DFT results

Task: estimate the r²SCAN result for tetragonal Ag2 Li2 S4 Ti1 (I-42m) (temperature: 300 K).
Answer: cubic-to-harmonic force ratio in percent at classical thermal displacements 21, percentage contribution of four-phonon processes to the scattering of heat-carrying phonons 26 and percent of lattice heat conduction due to interband phonon tunneling 8